Simulation summary

rhombohedral Li₃Ga₂ (space group R3̄m), (0001) surface plane, 18.4 Å film; DFT (PBEsol); N(E) within ~0.2 eV of EF 0.366 states/eV per atom
cubic indium (space group Im3̄m), (110) surface plane, 8.1 Å film; DFT (PBE) (remark: doubtful); N(E) within ~0.2 eV of EF 0.545 states/eV per atom
B1 scandium nitride, (001) surface plane, 11.2 Å film; DFT (PBE); N(E) within ~0.2 eV of EF 0.016 states/eV per atom
cadmium oxide, (001)-cut slab, about 7 Å thick; revPBE (remark: doubtful); N(E) within ~0.2 eV of EF 0.050 states/eV per atom
cubic palladium (space group Fm3̄m), (001) surface plane, 11.7 Å film; DFT (r2SCAN); N(E) within ~0.2 eV of EF 2.014 states/eV per atom
GaAlAsBi (space group R3m), (11-20) surface, 6.5 Å film; DFT-LDA (remark: doubtful); N(E) within ~0.2 eV of EF 0.110 states/eV per atom
rock-salt LuBi (space group Fm-3m), (001) surface, 9.3 Å film; DFT-LDA (remark: doubtful); N(E) within ~0.2 eV of EF 0.127 states/eV per atom
rock-salt hafnium carbide (space group Fm3̄m), (001) surface plane, 7.0 Å film; DFT (PBE); N(E) within ~0.2 eV of EF 0.163 states/eV per atom
B2 GaCo (space group Pm3̄m), (110) surface plane, 4.1 Å film; DFT (PBE) (remark: doubtful); N(E) within ~0.2 eV of EF 1.645 states/eV per atom
orthorhombic Ru₂Si (space group Pnma), (001) surface plane, 3.7 Å film; optB86b-vdW; N(E) within ~0.2 eV of EF 0.856 states/eV per atom
monoclinic PdAu₃ (space group C2/m), (100) surface plane, 4.7 Å film; DFT (PBE); N(E) within ~0.2 eV of EF 0.436 states/eV per atom
NbRuAl2 (space group I-4m2), (100) surface, 3.9 Å film; DFT (PBE); N(E) within ~0.2 eV of EF 0.938 states/eV per atom